Compound	Case	Method	Remark	Ground-state Bader charge of C [e]
dehydrated amorphous SiO$_2$ with strained, exposed Si sites and 1.4 free OH/nm²	C atom (bonded to H, O and C) of intact adsorbed benzaldehyde, adsorbate coverage of 0.69 per nm²	r²SCAN on r²SCAN+rVV10 geometries	one small patch, and a learned potential made the glass; the surface is metastable, as it has a lower form; at best metastable, as a reacted form is lower	0.76